We ran HSE06 on a neutral Pd vacancy (V(Pd)) in a sheet of PdCl₂ (36 atoms per supercell) and found that its IP is 7.66 eV.

We ran HSE06 on the (100) surface of TlIO4 (I41/a) (8.8 Å film) and found that its IP is 8.05 eV.

We ran PBEsol on the (001) surface plane of HfSnO₄ (No. 13) (film thickness 10.5 Å) and found that its IP is 6.79 eV.

When the (112̄0) surface plane of ordered Cd₀.₆Hg₀.₄Se (No. 160) (film thickness 6.5 Å) is calculated with AM05, the IP is 5.30 eV.